DFT results

Compound, Symmetry, System, Functional, Remark, Result
Sc4As3Se, Pm-3m, -, LDA, -, calculated band-gap energy 0.00 eV
Mg2FeCo3, R-3m, "Va_Fe⁰, 24 atoms per supercell", r2SCAN, -, mean radial displacement of the defect's first coordination shell (positive outward) 0.018 Å; maximum change in position of a host atom 0.044 Å
L12 Fe3Ni, Pm-3m, "Va_Fe⁰, nickel-rich, 32 atoms/cell", PBEsol, -, E_f 2.03 eV
Ta3W4Cr, P4/mmm, "Mo_W (14-fold site), substituted fraction x = 1/16", HISS, -, DOS near E_F (about ±0.4 eV) 0.479 states/eV per atom
Sr3CaAg4, P4/mmm, "Cd_Ag, substituted fraction x = 1/16", r²SCAN+SOC, doubtful: it includes the strain energy of another functional's geometry, ΔE_sub -0.13 eV
TiNbGe, I4/mmm, -, r2SCAN, -, cell volume per atom 17.0 A^3/atom
Mg3Y2, P4/mmm, "(1 1 0)-oriented surface, 5.3 Å thick", r2SCAN, -, DOS near E_F (about ±0.2 eV) 0.874 states/eV per atom
Fe5Sb4, I4/m, -, PBEsol, -, compression modulus 94 GPa
Sr2ZnO3, C2/c, "(0 0 1)-oriented surface, 11.8 Å thick", optB88-vdW, -, ionization potential (IP) 4.70 eV
RhCoCuAl3, Amm2, -, PBEsol, -, E_form -0.62 eV atom⁻¹
Pt2Ni, I4/mmm, "(1 0 0)-oriented surface, 5.4 Å thick", r²SCAN+SOC, -, magnetic moment 0.52 μ_B/atom
MgSc3In2, -, "slab cut parallel to the (10-10) plane, ~9 Å thick ({211} of the parent cubic lattice), outermost In replaced by Al", HSE06, -, calculated band-gap energy 0.00 eV